Computed values

At the rev-vdW-DF2 level, AlH2(acac) adsorbed on Al/Cu-terminated η2-CuAl(001) (axes b < c < a) (acac: acetylacetonate) shows a longest Al-O bond length within the adsorbate of 1.93 Å, a longest C-O bond length within the adsorbate of 1.48 Å and a longest Al-H bond length within the adsorbate of 1.96 Å.